Calculated properties

According to HSE, zirconium vacancy in free-standing single-layer 1T-ZrSe2 has a most stable charge state for E_F at midgap of 0.00 e, a most positive stable charge state of 0.00 e and a minimum stable charge state of -2 e. According to optB88-vdW//rev-vdW-DF2, CHCHCH adsorbed on Ni-terminated δ-Ni2Si(100) (axes b < a < c) (remark: the same calculation in rev-vdW-DF2 missed its lab check) has an E_form using CH4 gas and H2 gas as references of 3.22 eV.